DFT results

| compound | case | method | remark | result |
|---|---|---|---|---|
| amorphous indium-zinc oxide (5:1 In:Zn) | In atom (bonded to 5 O; 3.91 Å from the defect) at interstitial H (charge +1; as a hydroxyl; nearest metals In at 2.6 Å, In at 2.8 Å, In at 2.9 Å, In at 2.9 Å and In at 3.1 Å) | r²SCAN | such values missed their lab check, which had only other elements; a learned potential made the glass | quadrupole coupling C_Q of ¹¹⁵In 238 MHz; field-gradient asymmetry η 0.84 |
| amorphous indium-gallium oxide (3:1 In:Ga) | In atom (bonded to 6 O; to 5 O without the defect; 3.26 Å from the defect) at an O vacancy (charge +2; the missing O was bonded to 3 In and 1 Ga; nearest metals In at 2.2 Å, Ga at 2.2 Å, In at 2.3 Å, In at 2.5 Å and In at 3.3 Å) | LAK on r2SCAN geometries | such values missed their lab check, which had only other elements; a learned potential made the glass; the structure isn't a minimum in HSE06; the sign means little, as η is near 1 | quadrupole coupling C_Q of ¹¹⁵In -220 MHz |